Calculated properties

formula; symmetry; functional; remark; alloy formation enthalpy from the P6̄m2 parent compounds La₂Ni₂AsP and La₂Ni₂AsSb [meV per atom]
La₄Ni₄As₂SbP; Imm2; MACE-MPA-0 (machine-learned potential); doubtful: the cell and its end members may not have kept one structure; -6.262